DFT results

- gas-phase dissociative ionization e⁻ + Ti(NH2)(NMe2) → Ti(NH2) + NMe2⁺ + 2 e⁻: B2GP-PLYP-D3(BJ)//ωB97X-D3(BJ) (remark: not checked against measurements; a structure keeps a stray imaginary mode; a ground state's spin is unsure; the ion is taken intact, though it has a lower isomer) thermodynamic threshold (T = 0 K) 12.43 eV
- gas-phase dissociative ionization e⁻ + Et2O → CH3CHOCH2CH3⁺ + H + 2 e⁻, parent molecule: diethyl ether: PBE0-D3(BJ)//ωB97X-D3(BJ) thermodynamic threshold (T = 0 K) 10.01 eV
- the gas-phase dissociative electron attachment e⁻ + Hdmae → NMe2⁻ + CH2CH2OH, parent molecule: 2-dimethylaminoethanol: PBE0-D3(BJ)//ωB97X-D3(BJ) (remark: not checked against measurements) thermodynamic threshold (T = 0 K) 2.84 eV
- gas-phase dissociative ionization e⁻ + Mg(iPr)Cl → MgCl⁺ + iPr + 2 e⁻: r2SCAN-D4//ωB97X-D3(BJ) (remark: not checked against measurements) thermodynamic threshold (T = 0 K) 9.62 eV
- gas-phase dissociative electron attachment e⁻ + SiBr(NMe2)3 → SiBr(NMe2)2 + NMe2⁻: r2SCAN-D4//ωB97X-D3(BJ) (remark: not checked against measurements) thermodynamic threshold (T = 0 K) 3.35 eV
- the gas-phase dissociative electron attachment e⁻ + Co(MeCp)H → Co(MeCp)⁻ + H: PBE0-D3(BJ)//ωB97X-D3(BJ) (remark: not checked against measurements) thermodynamic threshold (T = 0 K) 2.21 eV
- the gas-phase dissociative ionization e⁻ + SiH2(nPr) → SiH2 + nPr⁺ (rearranged) + 2 e⁻: ωB97M-V//ωB97X-D3(BJ) (remark: not checked against measurements) thermodynamic threshold (T = 0 K) 9.58 eV
- the gas-phase dissociative electron attachment e⁻ + Rh(hfac)(CO)2 → Rh(hfac)(CO)⁻ + CO, hfac: hexafluoroacetylacetonato: ωB97M-V//ωB97X-D3(BJ) (remark: not checked against measurements) thermodynamic threshold (T = 0 K) -0.22 eV
- dissociative ionization of gaseous MoO2Br2 into MoO2Br + Br⁺ + 2 e⁻ by electron impact: r2SCAN-D4//ωB97X-D3(BJ) (remark: not checked against measurements) thermodynamic threshold (T = 0 K) 15.60 eV
- gas-phase dissociative electron attachment e⁻ + V(OMe) → V⁻ + OCH3: CCSD(T)//ωB97X-D3(BJ) (remark: not checked against measurements) thermodynamic threshold (T = 0 K) 3.50 eV
- gas-phase dissociative electron attachment e⁻ + InMe(NMe3) → In(NMe3)⁻ + CH3: PBE0-D3(BJ)//ωB97X-D3(BJ) (remark: not checked against measurements) thermodynamic threshold (T = 0 K) 2.05 eV
- gas-phase dissociative electron attachment e⁻ + AlCl3(PMe3) → AlCl2(PMe3) + Cl⁻: ωB97M-V//ωB97X-D3(BJ) (remark: not checked against measurements) thermodynamic threshold (T = 0 K) 1.81 eV
- As(OH) + O⁻ channel of DEA to gaseous AsO(OH): CCSD(T)//ωB97X-D3(BJ) (remark: not checked against measurements) thermodynamic threshold (T = 0 K) 4.26 eV
- gas-phase dissociative ionization e⁻ + AlMe2(StBu) → AlMe(StBu)⁺ + CH3 + 2 e⁻: ωB97M-V//ωB97X-D3(BJ) (remark: not checked against measurements) thermodynamic threshold (T = 0 K) 9.44 eV
- gas-phase ion-pair formation e⁻ + GaMe(SH) → Ga(SH)⁺ + CH3⁻ + e⁻: r2SCAN-D4//ωB97X-D3(BJ) (remark: not checked against measurements) thermodynamic threshold (T = 0 K) 10.14 eV
- the gas-phase dissociative ionization e⁻ + SnMe2Cl2 → SnMe2Cl + Cl⁺ + 2 e⁻: B2GP-PLYP-D3(BJ)//ωB97X-D3(BJ) (remark: not checked against measurements) thermodynamic threshold (T = 0 K) 16.90 eV
- gas-phase dissociative electron attachment e⁻ + WO2(NMe2)2 → WO(NMe2)2⁻ + O: ωB97M-V//ωB97X-D3(BJ) (remark: not checked against measurements) thermodynamic threshold (T = 0 K) 6.71 eV
- the gas-phase dissociative electron attachment e⁻ + LaH3 → LaH2 + H⁻: CCSD(T)//ωB97X-D3(BJ) (remark: not checked against measurements) thermodynamic threshold (T = 0 K) 2.18 eV
- gas-phase dissociative electron attachment e⁻ + AlMe(hfac) → Al(hfac)⁻ + CH3, hfac: hexafluoroacetylacetonato: ωB97M-V//ωB97X-D3(BJ) (remark: not checked against measurements) thermodynamic threshold (T = 0 K) 0.78 eV
- gas-phase ion-pair formation e⁻ + ZnEt(tBu) → Zn(tBu)⁺ + C2H5⁻ + e⁻: PBE0-D3(BJ)//ωB97X-D3(BJ) (remark: not checked against measurements) thermodynamic threshold (T = 0 K) 9.49 eV
- O⁻ formation from gaseous OsOCl by electron-induced ion-pair dissociation, leaving OsCl⁺: PBE0-D3(BJ)//ωB97X-D3(BJ) (remark: not checked against measurements) thermodynamic threshold (T = 0 K) 13.03 eV
- F⁻ formation from gaseous SiF2BrI by electron-induced ion-pair dissociation, leaving SiFBrI⁺: PBE0-D3(BJ)//ωB97X-D3(BJ) (remark: not checked against measurements) thermodynamic threshold (T = 0 K) 10.85 eV
- dissociative ionization of gaseous MoH(CO)4 into Mo(CO)4 + H⁺ + 2 e⁻ by electron impact: CCSD(T)//ωB97X-D3(BJ) (remark: not checked against measurements) thermodynamic threshold (T = 0 K) 15.28 eV
- the gas-phase dissociative ionization e⁻ + MoFCl → MoCl + F⁺ + 2 e⁻: B2GP-PLYP-D3(BJ)//ωB97X-D3(BJ) (remark: not checked against measurements) thermodynamic threshold (T = 0 K) 22.47 eV